According to DFT-LDA, the MnFeCo(11-20) surface (#156) (4.8 Å thick film) (remark: doubtful) has a vacuum work function of 4.85 eV.